DFT results

Within DFT-r2SCAN, BiGaF6 (space group R-3) (+1% biaxial strain in the (11-20) plane, other dimensions held) (remark: doubtful: it relaxed to a cell whose proportions differ from the given one's by over 8%; without LO-TO splitting) is found to have a highest Γ-point phonon frequency of 582 cm-1.
Mg5VO6 (space group C2/m) was studied in DFT-r2SCAN (remark: without LO-TO splitting), where its highest Γ-point phonon frequency equals 585 cm-1.
ordered AlAs0.25Sb0.75 (space group P-4m2, no. 115) (+1% [100] uniaxial strain) was studied in DFT-r2SCAN (remark: without LO-TO splitting), where its highest Γ-point phonon frequency equals 351 cm-1.
Within DFT-HSE06, PdSi (space group P4/nmm) (remark: without LO-TO splitting) is found to have a highest Γ-point phonon frequency of 360 cm-1.
Within PET-OMat-S (machine-learned potential), LaO2 (lanthanum oxide) (space group C2/m, no. 12) (remark: without LO-TO splitting) is found to have a highest Γ-point phonon frequency of 827 cm-1.
Within DFT-PBEsol, Sr2Mg2PdPtSi4 (space group C222, no. 21) (under biaxial strain of +0.75% in the (100) plane) (remark: without LO-TO splitting) is found to have a highest Γ-point phonon frequency of 394 cm-1.
Mn2FeNi (space group Pmm2) (at 4 GPa) was studied in DFT-r2SCAN (remark: without LO-TO splitting), where its highest Γ-point phonon frequency equals 342 cm-1.
Cs2TiF4Cl2 (space group C2/m, no. 12) (at a pressure of 2 GPa) was studied in DFT-HSE06 (remark: without LO-TO splitting), where its highest Γ-point phonon frequency equals 596 cm-1.
Within DFT-r2SCAN, VCoSi (vanadium cobalt silicide) (space group F-43m, no. 216) (+2.4% biaxial (001) strain at constant perpendicular cell length) (remark: without LO-TO splitting) is found to have a highest Γ-point phonon frequency of 355 cm-1.
Within DFT-PBEsol, intermetallic MgYScCo2 (space group I-4m2, no. 119) (remark: without LO-TO splitting) is found to have a highest Γ-point phonon frequency of 346 cm-1.
Rb2HfBr6 (space group Fm-3m) was studied in DFT-PBEsol (remark: without LO-TO splitting), where its highest Γ-point phonon frequency equals 203 cm-1.
FeAuF6 (iron gold fluoride) (space group R-3, no. 148) was studied in DFT-r2SCAN (remark: without LO-TO splitting), where its highest Γ-point phonon frequency equals 512 cm-1.
Within rVV10, HfTi4S10 (space group C2/m) (+1.6% biaxial strain in the (001) plane, other dimensions held) (remark: without LO-TO splitting) is found to have a highest Γ-point phonon frequency of 342 cm-1.
Cs2KRbAu4Se4 (space group Imm2, no. 44) was studied in DFT-PBEsol (remark: without LO-TO splitting), where its highest Γ-point phonon frequency equals 235 cm-1.
ordered In0.5Ga0.5Te (space group Pmn21, no. 31) was studied in DFT-PBEsol (remark: without LO-TO splitting), where its highest Γ-point phonon frequency equals 218 cm-1.
Within DFT (LDA), intermetallic Ti2AlAg (space group P4/mmm, no. 123) (remark: without LO-TO splitting) is found to have a highest Γ-point phonon frequency of 333 cm-1.
CdGaAlSSe3 (space group P1) (-2% biaxial strain in the (001) plane) was studied in SevenNet-0 (machine-learned potential) (remark: without LO-TO splitting), where its highest Γ-point phonon frequency equals 388 cm-1.
platinum trifluoride (PtF3) (space group R-3c, no. 167) was studied in MACE-MPA-0 (machine-learned potential) (remark: doubtful: it relaxed to a cell whose proportions differ from the given one's by over 8%; without LO-TO splitting), where its highest Γ-point phonon frequency equals 477 cm-1.
intermetallic Pd2In3 (space group P-3m1, no. 164) (-1% [11-20] uniaxial strain) was studied in HISS (remark: doubtful: differences from other cells or methods may come from unequal k-meshes, smearings or other settings; without LO-TO splitting), where its highest Γ-point phonon frequency equals 189 cm-1.
Within DFT-r2SCAN, BaTeWO6 (space group P3, no. 143) (remark: without LO-TO splitting) is found to have a highest Γ-point phonon frequency of 926 cm-1.
BeCu2Cl4 (beryllium copper chloride) (space group I-42m, no. 121) was studied in DFT-r2SCAN (remark: without LO-TO splitting), where its highest Γ-point phonon frequency equals 528 cm-1.
magnesium gallium selenide (MgGa2Se4) (space group I-42m, no. 121) was studied in DFT-PBEsol (remark: without LO-TO splitting), where its highest Γ-point phonon frequency equals 287 cm-1.
Within PET-OMat-S (machine-learned potential), B2 RhAl (space group Pm-3m) (+1% uniaxial strain along [110]) (remark: without LO-TO splitting) is found to have a highest Γ-point phonon frequency of 278 cm-1.
Within DFT-r2SCAN, ordered Cd0.75Hg0.25Pt (space group I4/mmm, no. 139) (in the Cd3Pt4Zn lattice) (remark: without LO-TO splitting) is found to have a highest Γ-point phonon frequency of 190 cm-1.
Within DFT (LDA), Hg2SiTe4 (space group I-42m, no. 121) (remark: without LO-TO splitting) is found to have a highest Γ-point phonon frequency of 354 cm-1.
Within optB88-vdW, WMoSe4 (space group Cm) (remark: without LO-TO splitting) is found to have a highest Γ-point phonon frequency of 323 cm-1.
Si5C (space group P3m1, no. 156) (at a pressure of 4 GPa) was studied in DFT-r2SCAN (remark: without LO-TO splitting), where its highest Γ-point phonon frequency equals 753 cm-1.
TiVS4 (space group P2/m) (on the lattice of HfVS4) was studied in rVV10 (remark: without LO-TO splitting), where its highest Γ-point phonon frequency equals 326 cm-1.
Ti5Mo (space group Cmmm) was studied in DFT-PBEsol (remark: without LO-TO splitting), where its highest Γ-point phonon frequency equals 249 cm-1.
Within r2SCAN+D3(BJ), N2S3O2 (space group C2/c, no. 15) (at a pressure of 2 GPa) (remark: without LO-TO splitting) is found to have a highest Γ-point phonon frequency of 1207 cm-1.
Within PET-OMat-S (machine-learned potential), CdZn7S5Se3 (space group P3m1, no. 156) (remark: without LO-TO splitting) is found to have a highest Γ-point phonon frequency of 324 cm-1.
Within MACE-MPA-0 (machine-learned potential), MgZn2In2Se6 (magnesium zinc indium selenide) (space group P1, no. 1) (under biaxial strain of -1% in the (100) plane) (remark: without LO-TO splitting) is found to have a highest Γ-point phonon frequency of 281 cm-1.